Br<sub>3</sub>Cu<sub>2</sub>HgI [P1, #1], V<sub>Cu</sub><sup>0</sup> center (site 1 of 2), simulation box of 35 atoms by DFT-PBEsol → calculated max. energy gap near E<sub>F</sub> 0.547 eV, calculated occupied-unoccupied gap 0.000 eV
In6AlSb7 [Imm2], neutral Al-on-Sb antisite (site 4 of 4), 28-atom cell, from the pure elements by DFT-PBEsol (remark: doubtful) → formation enthalpy 1.89 eV
Ba<sub>3</sub>O<sub>5</sub>Si [I4/mcm, #140], Rh<sub>Si</sub> center, substitution level 1/4 by DFT (LDA) (remark: doubtful: it includes the strain energy of another functional's geometry) → substitution energy 9.17 eV
Ge<sub>3</sub>Sr<sub>5</sub> [I4/mcm, #140], In<sub>Ge</sub> center (8-fold site), substitution level 1/12 by rVV10 (remark: doubtful: it includes the strain energy of another functional's geometry) → substitution energy 0.53 eV
Cr<sub>3</sub>Mo<sub>5</sub>N<sub>8</sub> [Pmm2, #25] by TM → DOS within ~0.4 eV of E<sub>F</sub> 0.562 states/eV per atom
FePtCu2 [P4mm], (110) surface, 7.6 Å film by DFT-r2SCAN → DOS within ~0.2 eV of E<sub>F</sub> 0.609 states/eV per atom, spin polarization P close to the Fermi level -43.19 %, largest atomic spin magnetic moment 3.239 μ_B
Hf<sub>2</sub>Si<sub>8</sub>TiZr [C222, #21], Al<sub>Si</sub> center (next to 2 Hf, 5 Si, 2 Ti and 1 Zr), dopant: Al, 12.5% by DFT-r2SCAN → DOS within ~0.4 eV of E<sub>F</sub> 0.394 states/eV per atom
Zr5AlSn3 [P63/mcm], Si substituting for Al, 1 in 4 by DFT-PBEsol → DOS within ~0.4 eV of E<sub>F</sub> 0.638 states/eV per atom
Mg<sub>2</sub>ScSn [P4/mmm, #123], In<sub>Sn</sub> center, substitution level 1/8 by DFT-r2SCAN → substitution energy 0.27 eV
(100)-oriented Mo<sub>3</sub>Ta surface [C2/m, #12], film thickness 7.9 Å by optB88-vdW (remark: doubtful: it includes the strain energy of another functional's geometry) → surface energy γ 3.51 J/m²
Al<sub>7</sub>As<sub>5</sub>N<sub>2</sub> [Cm, #8], Te<sub>As</sub> center (site 3 of 3), substitution level 1/10 by SCAN+rVV10 (remark: doubtful: it includes the strain energy of another functional's geometry) → substitution energy 0.82 eV
MgPbSn2Te4 [P2/m] by DFT-HSE06 → calculated max. energy gap near E<sub>F</sub> 0.321 eV, calculated occupied-unoccupied gap 0.321 eV